DFT results

| compound | symmetry | case | functional | remark | result |
|---|---|---|---|---|---|
| slab of Ge(110) whose top-layer atoms are each capped with one H | - | etch step (*Ge)(*GeH)2GeH + HF(g) + H2O(g) → (*Ge)(*GeH)GeHF + *GeH2 + H2O(g) (HF breaking the Ge-Ge chain bond, with H2O as the proton's relay), supercell cross-section 1.36 nm² | transition-state theory on HSE06-D3(BJ)//r2SCAN+rVV10 | r2SCAN+rVV10 missed its lab check on barriers; a lower path may exist | common logarithm of the rate coefficient in s⁻¹ for crossing the barrier from the adsorbed state at 25 °C -26.1; common logarithm of the rate coefficient in s⁻¹ for crossing the barrier from the adsorbed state at 250 °C -10.5; common logarithm of the rate coefficient in s⁻¹ for crossing the barrier from the adsorbed state at 600 °C -2.3 |
| NaTl | Cmcm | r2SCAN structure, axes c < b < a | r2SCAN + Boltzmann transport with a constant mean free path | this method missed its lab check; the bands' parts of the mean Hall coefficient nearly cancel, so unequal scattering could change even its sign; so anisotropic that a polycrystal's value can lie far from the mean | apparent carrier concentration from the magnitude of the mean Hall coefficient at 295 K 8.08 ×10²² cm⁻³; Hall mobility per nm of mean free path at 295 K 0.469 cm² V⁻¹ s⁻¹ |
| Ruddlesden-Popper Sr2TiO4 with 1 Zr for Ti in 4 formula units | - | stress-free, space group P4/m, the ideal Ruddlesden-Popper cell's axes a ≤ b | PBEsol on r2SCAN+rVV10 geometries | this method missed its lab check | clamped-ion permittivity ε_∞,a 4.88; high-frequency dielectric constant along b 4.88; c-axis electronic dielectric constant 4.68 |
| bare Mo(110) slab | - | Ru atom (in C8H10O2Ru; bonded to 6 C, and to 3 Mo of the surface) of the adsorbed product of the step Ru(dmbd)(CO)3 → Ru(dmbd)(CO)2* + CO* (dmbd = 2,3-dimethylbutadiene), adsorption density 0.89 nm⁻² | PBEsol ΔSCF on r2SCAN+rVV10 geometries | not checked against measurements; the product may have lower forms; less sure for a transition metal in a compound | core-level Ru 3d5/2 binding-energy shift (relative to Ru bonded to 7 C in gaseous Ru(dmbd)(CO)3, after adding the adsorbate-free surface's work function) -2.29 eV |
| Si(100)-(2×1), with one H on each dimer atom | - | etch step (*Si)2(*SiH)SiF + H2O(g) → (*Si)2SiF(OH) + *SiH2 (H2O breaking the Si-Si dimer bond), 1.18 nm² cell | transition-state theory on ωB97M-V//r2SCAN+rVV10 | r2SCAN+rVV10 missed its lab check on barriers | log10 of the rate in s⁻¹ at which a free site reacts over the barrier with the gas at 1 Torr, 25 °C -12.5; log10 of the rate in s⁻¹ at which a free site reacts over the barrier with the gas at 1 Torr, 250 °C -6.1; log10 of the rate in s⁻¹ at which a free site reacts over the barrier with the gas at 1 Torr, 600 °C -2.6; log10 of the unimolecular rate constant in s⁻¹ at 25 °C, adsorbed state to transition state -7.1; log10 of the unimolecular rate constant in s⁻¹ at 250 °C, adsorbed state to transition state 0.8; log10 of the unimolecular rate constant in s⁻¹ at 600 °C, adsorbed state to transition state 5.0 |
| Pt(MeCp)Me3 adsorbed on bare Si0.5Ge0.5(100), with buckled dimers (p(2×2)) | - | coverage 0.82 per nm², reacted: split into PtC8H13 (on Ge and Si) and CH3 (on Si), 4 Pt-C bonds opened | RPBE-D3//r2SCAN+rVV10 | the same calculation in r2SCAN+rVV10 missed its lab check; one random arrangement of the alloy; other products may be lower | reactive adsorption energy relative to the gas-phase molecule (negative = exothermic) -2.54 eV |
| benzaldehyde adsorbed on amorphous SiO2 with 4.1 OH per nm² | - | coverage 0.69 per nm², reacted: its O on 1 Si, 1 of its C on 1 O, inserted into a surface bond, and in the surface 1 Si-O bond opened | HSE06-D3//r2SCAN+rVV10 | the same calculation in r2SCAN+rVV10 missed its lab check; one small patch, and a learned potential made the glass; the surface is metastable, as it has a lower form; other products may be lower | reactive adsorption energy relative to the gas-phase molecule (negative = exothermic) -1.49 eV |
| reaction cyclo[CH2CH2CH2CHCH]* → cyclo[CH2CH2CHCHCH]* + H* on Si-terminated hexagonal MoSi2(10-11) | - | - | harmonic transition-state theory on optB88-vdW//rev-vdW-DF2 | the same calculation in rev-vdW-DF2 missed its lab check on barriers; a much lower path may exist | log10 of the forward rate coefficient in s⁻¹ at 200 °C -1.5; log10 of the forward rate coefficient in s⁻¹ at 300 °C 1.1; log10 of the forward rate coefficient in s⁻¹ at 400 °C 3.0; log10(k_rev/s⁻¹) at 300 °C, per site at unit coverages 5.4; log₁₀ of the surface reaction probability per collision from the gas phase at 300 °C -4.8 |
| loss of F⁻ from MgFCl on gas-phase electron attachment to leave neutral MgCl | - | - | CCSD(T)//ωB97X-D3(BJ) | not checked against measurements | thermodynamic threshold (T = 0 K) 2.70 eV |
| F on O's site in amorphous InGaZnO4 of low density (5.53 g/cm³) | - | at an O site originally bonded to Ga at 1.81 Å, Zn at 1.92 Å, In at 2.13 Å | HSE06 | a learned potential made the glass; not checked against measurements; one site in one model | reaction energy ΔE for V_O (charge 0) + ½F2 → filled site (charge +1) with E_F at the conduction band minimum (negative if favourable) -3.77 eV; reaction energy ΔE for V_O (charge +2) + ½F2 → filled site (charge +1) with E_F at the conduction band minimum (negative if favourable) -4.97 eV |
| amorphous HfO2 surface bearing 6.7 OH groups per nm² | - | reaction [C5H7O2]* + Ru(tmm)(CO)3 → [C5H7O2]Ru(tmm)(CO)2* + CO (Ru(tmm)(CO)3 = tricarbonyl(trimethylenemethane)ruthenium) at a full inhibitor layer of acetylacetone (enol) (bound by Hacac + OH* → C5H7O2* + H2O; 3.3 per nm²), less one molecule per cell,, cell footprint 1.19 nm², gas pressure set to 10 Pa | transition-state theory on rev-vdW-DF2//r2SCAN+rVV10 | not checked against measurements; an unconfirmed saddle; one patch of a glass that a learned potential made; with estimated vibrations | Arrhenius activation energy for reaction from the adsorbed state (250 °C) 2.28 eV; lg(k/s⁻¹) for the reaction starting from the adsorbed state, 250 °C -8.8; log10(k_rev/s⁻¹) at 250 °C 4.9; log10 of the reaction probability at 250 °C -23.4 |
| amorphous In-Zn-O with In:Zn = 2:1 | - | H atom (neighbours Zn at 1.61 Å (which has 3 O), Zn at 1.74 Å (4 O); nearest O at 2.57 and 2.63 Å) at interstitial H (charge -1; as H on metal; nearest metals Zn at 1.6 Å, Zn at 1.7 Å, In at 3.0 Å, Zn at 3.3 Å and In at 3.4 Å) | r2SCAN | such values missed their lab check, which had only other elements; a learned potential made the glass; usually not the lowest form at this charge | ²H C_Q 0.053 MHz; η_Q 0.61 |
| am-Ga2O3 | - | Ga atom (bonded to 4 O; 3.55 Å from the defect) at an O vacancy holding one H (charge -1; as H on metal; the missing O was bonded to 4 Ga; nearest metals Ga at 1.9 Å, Ga at 2.1 Å, Ga at 2.2 Å, Ga at 2.3 Å and Ga at 3.2 Å) | r2SCAN | such values missed their lab check; a learned potential made the glass; metals trap two of the electrons, and in HSE06 such forms are almost never as stable as charge +1 | ⁷¹Ga C_Q -17.9 MHz; η_Q 0.64 |
| the gas-phase dissociative electron attachment e⁻ + S(O)H2 → S(O)H + H⁻ | - | - | CCSD(T)//ωB97X-D3(BJ) | not checked against measurements | thermodynamic threshold (T = 0 K) 1.69 eV |
| substitutional F on the O site in amorphous In-Zn-O (In:Zn = 1:2) | - | O position with first-shell Zn at 2.02, 2.04 Å and In at 2.09, 2.16 Å in the undefected host, E_F at the CB minimum, (1/2)F2 and (1/2)O2 as energy references | HSE06 (relaxed in HSE06) | a learned potential made the glass; not checked against measurements; one site in one model | ΔE_f (charge +1) -1.46 eV |
| one added water molecule (whole or as two hydroxyls) in amorphous Ga-Zn oxide (Ga:Zn = 1:5) | - | at a site beside a void where it rests at charge 0 as two hydroxyls, with O bonded to Zn at 2.02 Å, Zn at 2.03 Å, Zn at 2.22 Å, and O bonded to Zn at 1.99 Å, Zn at 2.03 Å, Zn at 2.08 Å | HSE06 | a learned potential made the glass; not checked against measurements, and a related check on crystals missed; one site in one model; includes a lasting rearrangement of the glass | ΔE(molecule → 2 OH) -0.86 eV |
| cubic iridium (Ir) | Fm-3m | unsupported 0.67-nm-thick nanosheet with (111) faces, made, 3-atomic-layer slab, ordered F adsorption on the top side at a coverage of 7.8 × 10¹⁴ atoms/cm², conduction along [10-1] at 300 K | PBEsol + non-self-consistent spin-orbit coupling on rescaled r2SCAN geometries | not checked against measurements | width-normalised ballistic conductance for a chemical potential shift of -0.2 eV 12.7 G₀/nm; width-normalised ballistic conductance for a chemical potential shift of -0.1 eV 13.0 G₀/nm; width-normalised ballistic conductance for a chemical potential shift of +0.1 eV 13.1 G₀/nm; width-normalised ballistic conductance for a chemical potential shift of +0.2 eV 12.4 G₀/nm |
| Zr/1T-SnS2 monolayer with one upper-face S monovacancy (one Zr atom, no substrate) | - | at the saddle point for penetration through the sheet | r2SCAN+rVV10 | the highest hop lies on one face, not in the crossing | sheet distortion energy (E_dist) 2.41 eV |
| orthorhombic nickel monosilicide (NiSi) | Pnma | V_Si–B complex, boron with 6 Ni and 2 Si in its coordination shell | r2SCAN | not checked against measurements | binding energy E_b between the vacancy and the B interstitial (zero-point vibrations omitted, positive if binding is favourable) 2.45 eV; E_bind(B_i–vacancy) incl. ZPE (attraction positive) 2.47 eV |
| the gas-phase dissociation Mg(iPr)Cl⁻ → MgCl⁻ + iPr | - | - | ωB97M-V//ωB97X-D3(BJ) | not checked against measurements | energy of dissociation at 0 K 1.12 eV |
| gaseous SiCpMe | - | name: (cyclopentadienyl)(methyl)silicon | ωB97M-V//ωB97X-D3(BJ) | not checked against measurements | vertical IE 8.00 eV; IP_ad 7.12 eV; adiabatic electron affinity (rearranged anion) 0.19 eV; VDE of the rearranged anion 0.81 eV |
| Hf0.5Zr0.5O2 (Pca2₁) doped with Ti at 3.12% of the cation sublattice | - | at zero stress, one Zr16Hf15TiO64 SQS realization, spatially uniform switching, roles of polar and spacer layers exchanged | PBEsol | not checked against measurements; another path to the same state is lower | switching barrier E_b 88.5 meV per formula unit |
| dmbd adsorbed on Ru(10-11) | - | dmbd: 2,3-dimethylbutadiene | RPBE//rev-vdW-DF2 | the same calculation in rev-vdW-DF2 missed its lab check | adsorption energy E_ads (negative = bound) -1.04 eV; formation energy relative to CH4(g) and H2(g) 5.47 eV |
| scission of surface-bound C2H5 into surface-bound CH3 and CH2 on the Al/Ni termination of NiAl(110) | - | - | r2SCAN+rVV10//rev-vdW-DF2 | not checked against measurements | ΔE_rxn (species adsorbed separately) 0.45 eV |